## Ag3PSe4 (Pmn2_1)
HSE06 results
computed E_g^dir: 1.312 eV

## Co4TaTi3Si4 (Pmm2)
HSE06 results
volume: 13 Å³/atom

## MgCd2SSe2 (P3m1), (11-20) surface, 7.8 Å film
r²SCAN results
electron affinity (EA): 4.0 eV

## Pd2YSi(100) surface (Pnma), film thickness 7.3 Å
PBEsol results
surface energy σ: 1.9 J m-2